r2SCAN ΔSCF on r2SCAN+rVV10 geometries run on fluorinated monoclinic HfO2(-111), with 18.3 F per nm², surface Hf atom (bonded to 3 O and 4 F, and to O of the adsorbate; 2.2 Å below the adsorbate-free surface's top heavy atom) beside intact adsorbed dicobalt hexacarbonyl tert-butylacetylene, coverage 0.76 per nm² (remark: its lab check passed, but had no case like this; the surface is metastable, as it has a lower form; a bond of the surface opens; less sure, as electrons probably drifted into a level that the hole pulls down; less sure for a transition metal in a compound) finished: Hf 4f7/2 core-level shift with respect to the substrate line = 0.86 eV, screening component of the substrate-referenced hafnium 4f7/2 binding-energy shift = 0.04 eV
DFT (r2SCAN) run on amorphous In-Ga-Zn oxide (In:Ga:Zn = 3:1:1), O atom (bonded to 3 In and 1 Ga; 3.42 Å from the defect) at interstitial H (charge +1; as a hydroxyl; nearest metals Zn at 2.2 Å, In at 2.4 Å, In at 2.6 Å, Ga at 2.6 Å and In at 2.9 Å) (remark: such values missed their lab check; a learned potential made the glass) finished: oxygen-17 quadrupolar coupling C_Q = -2.65 MHz, η_Q = 0.88
rev-vdW-DF2//r2SCAN+rVV10 run on initially bare CoSi2(111), ending in a Si-Co-Si trilayer, after adsorbing 3.6 O per nm², removal of one surface atom as CoO(g), 1.10 nm² cell (remark: not checked against measurements; a rebuilt layer, which a real surface needn't reach; an upper bound) finished: lowest removal energy found among the sites, with any ligands supplied by the surface = 8.12 eV
r2SCAN on r2SCAN+rVV10 geometries run on bare θ-TaN(0001), ending in Ta, surface Ta atom (bonded to 3 N, and to F of the adsorbate; 0.1 Å above the adsorbate-free surface's top heavy atom; one of 5 alike) beside reacted MoF6 (split into F4Mo (on Ta) and 2 × F (on Ta)), coverage 1.12 per nm² (remark: the surface is metastable, as it has a lower form; other products may be lower) finished: initial-state Bader charge of Ta (no core hole) = 1.10 e, net Bader charge of the core-ionized tantalum atom, core-hole charge included = 0.49 e, peak-to-peak variation of the initial-state tantalum 4f7/2 shift among like atoms = 0.20 eV
LAK with a full core hole on r2SCAN geometries run on amorphous mixed oxide of indium, gallium and zinc in the atomic proportions 2:1:3, O atom (of a hydroxyl; neighbours Zn at 2.10 Å (which has 4 O), In at 2.24 Å (6 O), In at 2.30 Å (6 O); H at 0.984 Å; 0.98 Å from the defect) at interstitial H (charge +1; as a hydroxyl; nearest metals Zn at 2.4 Å, Zn at 2.4 Å, In at 2.5 Å, In at 2.6 Å and In at 2.7 Å) (remark: such values missed their lab check; a learned potential made the glass) finished: O K-edge absorption onset shift relative to the same atom without the defect = 2.01 eV, centre-of-gravity shift of the O K-edge absorption spectrum with respect to the same atom in the defect-free cell = 0.91 eV
TASK on r2SCAN geometries run on MgZnO2 in space group Pmc2₁ doped to 1.3×10²¹ cm⁻³ with Sb on the Zn sublattice (6.25% of sites), ordered alloy, neutral dopant supercell, cell not relaxed after doping (undoped r2SCAN lattice), m site, no spin-orbit (remark: not checked against measurements; another form is close in energy, and other methods may prefer it; dopant states pin the Fermi level, so the carrier count is an estimate) finished: shift of the valence band maximum on doping, referenced to the host atomic cores = -0.015 eV, band-unfolding weight of the VBM state = 82 %, projection of the VBM state onto Sb = 0.0 %, doping-induced conduction band edge shift (aligned at the host cores) = 0.227 eV, spectral weight retained by the conduction band edge = 81 %, projection of the CBM state onto Sb = 6.4 %
hybrid DFT (HSE06) run on Si2CN4 (Aea2), Cr dopant on a C site (Cr_C) (remark: a charge may not be stable; a further charge may be stable; this method missed its lab check) finished: maximum stable charge state, q_max = 2 e
DFT (LDA) run on La,Mo-codoped polar orthorhombic ZrO2 (Pca2₁) with 12.5% La and 6.25% Mo on the cation sites, mechanically free, single Zr26La4Mo2O64 SQS, monodomain, long axis as 1, polarization as 3, sign of P taken from the fluorite reference (remark: not checked against measurements) finished: stiffness tensor element c11 = 303 GPa, stiffness tensor element c22 = 326 GPa, stiffness tensor element c33 = 337 GPa, stiffness tensor element c23 = 137 GPa, stiffness tensor element c13 = 119 GPa, stiffness tensor element c12 = 127 GPa
rev-vdW-DF2//r2SCAN+rVV10 run on (110) NiF2 surface, reaction NiH* + F* + H2(g) → NiH2* + HF(g) at a top Ni atom (originally bonded to 5 F), in-plane supercell area: 1.20 nm2 (remark: not checked against measurements; its electronic state is in doubt) finished: reaction energy ΔE for taking up the ligand = 0.81 eV
r2SCAN+rVV10//rev-vdW-DF2 run on CH3I on the Sc/Si-terminated ScSi(010) surface (c < a < b setting) (remark: the same calculation in rev-vdW-DF2 missed its lab check) finished: ΔE_ads (negative for stable adsorption) = -0.93 eV, energy of formation from CH4(g), HI(g) and H2(g) = -0.20 eV
r2SCAN+rVV10 run on (0001)-oriented β-Si3N4 with 6.0 NH2 and 6.0 NH surface species per nm², band of the wag of NH2 bonded to Hf and Si (the highest in wavenumber of 3 such; one mode per cell) at the reacting site after the step N-HfCl3* + N2H4 → N-HfCl2(NHNH2)* + HCl (earlier: HfCl4 binds at N-H and loses Cl as HCl), slab model with a cell area of 1.5 nm² (remark: the product may have lower forms) finished: share of the assigned vibration in the band = 73 %
DFT (r2SCAN) run on amorphous In-Ga oxide (In:Ga = 3:1), In atom (bonded to 5 O; 3.08 Å from the defect) at interstitial H (charge -1; as a hydroxyl; nearest metals Ga at 2.3 Å, In at 2.7 Å, In at 2.8 Å, In at 2.9 Å and In at 3.1 Å) (remark: such values missed their lab check, which had only other elements; a learned potential made the glass; metals trap two of the electrons, and in HSE06 such forms are almost never as stable as charge +1; includes a lasting rearrangement of the glass) finished: ¹¹⁵In quadrupolar coupling constant C_Q = -314 MHz, η_Q = 0.73
RPBE//rev-vdW-DF2 run on CH3CH2OH* → CH3CHOH* + H* on Mo(110) precovered with 10.7 CO/nm², periodic surface cell of 1.12 square nanometres finished: transition-state energy relative to the gas-phase reactant = 2.80 eV
DFT (r2SCAN) run on Ti_Ni substitutional defect at the Σ5 (210)[001] symmetric tilt GB in NiSi2 (fluorite), solute in place of a boundary-plane Ni atom, 1 per 1.30 nm² (remark: not checked against measurements) finished: segregation energy from its most stable form, off the lattice sites beside an empty Ni site, in bulk NiSi2 (negative if bound) = -1.56 eV
RPBE on rescaled r2SCAN geometries run on ScAl (Pm-3m), free-standing 1.32 nm diameter [100] nanowire, 24 atoms per repeat, as Al12Sc12 finished: max. site magnetic moment = 0.12 μB, lowest signed atom-resolved magnetic moment (positive along the largest moment) = -0.02 μB, Σμ_i over all atoms in the 24-atom cell = 0.22 μB
LAK on r2SCAN geometries run on amorphous InGaZnO4 quenched at 3 K/ps, O atom (bonded to 1 In, 1 Ga and 1 Zn; 3.08 Å from the defect) at an O vacancy with one H 3.7 Å away (charge -1; as H on metal; the missing O was bonded to 1 In, 1 Ga and 2 Zn; the metals nearest to the vacant site are Ga at 1.2 Å, Ga at 1.7 Å, Ga at 2.8 Å, Zn at 3.0 Å and In at 3.3 Å) (remark: such values missed their lab check; a learned potential made the glass; it may ionize in a larger cell; metals trap two of the electrons, and in HSE06 such forms are almost never as stable as charge +1) finished: oxygen-17 quadrupolar coupling C_Q = 4.95 MHz
PBE0-D3(BJ)/SMD//B3LYP-D4 with no outer waters run on aqueous conversion of [BaBr(H2O)7]⁺ (distorted dodecahedral, singlet) to [BaBr(H2O)6]⁺ (pentagonal bipyramidal, singlet), balancing H2O in the liquid state (remark: not checked against measurements) finished: standard-state Gibbs free energy change (25 °C) = 7.5 kJ/mol
r2SCAN+rVV10 run on amorphous TiO2, reaction Ti-O + H2S → Ti-SH + H-O of one molecule with one Ti-O bond, at one 2.17 Å bond picked as typical, with the attacked Ti bonded to 6 O, and the leaving O to 3 Ti at angles of 102° and 112° to the bond (remark: a learned potential made the glass; other bonds change too; includes a lasting rearrangement of the glass) finished: ΔE_ZPE (free gas + empty glass → pre-reactive complex) = 0.17 eV
LAK with a full core hole on r2SCAN geometries run on amorphous Ga-Zn oxide (Ga:Zn = 2:1), O atom (of a hydroxyl; neighbours Ga at 1.91 Å (which has 5 O), Zn at 1.94 Å (4 O); H at 0.975 Å; 0.97 Å from the defect) at interstitial H (charge +1; as a hydroxyl; nearest metals Zn at 2.3 Å, Ga at 2.4 Å, Ga at 2.9 Å, Zn at 3.0 Å and Ga at 3.1 Å), 1 eV broadening, energy scale calibrated to ZnO's measured peak (remark: not checked against measurements; a learned potential made the glass; includes a lasting rearrangement of the glass) finished: X-ray absorption cross-section σ at O K-edge peak 1 of 2 = 1.55 Mb, oxygen K-edge photoabsorption cross section at peak 2 of 2 = 0.62 Mb
r2SCAN on HSE06 geometries run on α-quartz SiO2, Cd dopant on a Si site (Cd_Si), charge +2, spin 2, about C2 symmetry, nucleus: O with 1 Si at 1.68 Å and 1 Cd at 2.13 Å, with the most spin, mean of 4 alike (remark: a lower, rearranged state exists; the ground state is unsure) finished: ¹⁷O NQCC = -12.2 MHz, Voronoi atomic spin population ρ = 0.800 electrons
ωB97X-D3(BJ) run on TS of the protolysis SiF3NH2(g) + NH3(g) → SiF2(NH2)2(g) + HF(g), on the singlet potential energy surface finished: interatomic distance R(H-F) of the incipient bond = 1.18 Å, Mayer bond order between the bond-forming H and F atoms = 0.44
r2SCAN ΔSCF on r2SCAN+rVV10 geometries run on bare GaAs(110), F atom (in F3S, which has no bond to the surface; bonded to S; F-S 1.57 Å; one of 2 alike) of reacted SF6 (split into F3S (with no bond to the surface) and 3 × F (on Ga)), coverage 0.74 per nm² (remark: its lab check passed, but had no case like this; other products may be lower; less sure, as electrons probably drifted into a level that the hole pulls down) finished: E_B(F 1s) (adsorbate-free surface E_vac = 0, calibrated to one experimental line) = 693.05 eV
G0W0@ωB97X-D3(BJ)//ωB97X-D3(BJ) run on gaseous GeH2Et2, name: diethylgermane (remark: not checked against measurements) finished: binding energy of occupied level 10, counted from the highest, with levels of like energy grouped = 20.3 eV, binding energy of occupied level 11, counted from the highest, with levels of like energy grouped = 20.6 eV, binding energy of occupied level 12, counted from the highest, with levels of like energy grouped = 24.1 eV
LAK on r2SCAN geometries run on amorphous In-Ga-O with In:Ga = 1:5, O atom (bonded to 1 In and 2 Ga; 2.85 Å from the defect) (the higher in coupling of 2 such) at an O vacancy holding two H (charge +2; as one H on metal and a hydroxyl; the missing O was bonded to 3 Ga; nearest metals Ga at 1.9 Å, Ga at 1.9 Å, Ga at 3.1 Å, Ga at 3.8 Å and Ga at 3.9 Å) (remark: such values missed their lab check; a learned potential made the glass) finished: oxygen-17 quadrupolar coupling C_Q = 6.66 MHz